First-principles data

PBEsol ΔSCF on r2SCAN+rVV10 geometries gives a surface Hf atom (bonded to 6 O, and to Cl of the adsorbate; 1.3 Å below the adsorbate-free surface's top heavy atom; one of 3 alike) beside the adsorbed product of the step TiCl3* → TiCl2* + Cl* (earlier: TiCl4 dissociates at its bond to Cl) on HfO2(-111) (monoclinic, clean surface) (surface coverage 0.76 nm⁻²) (remark: its lab check passed, but had no case like this; its calibration, in a metal, may not carry over; the product may have lower forms; less sure for a transition metal in a compound) an E_B(Hf 4f7/2) (adsorbate-free surface E_vac = 0, calibrated to one experimental line) of 21.49 eV.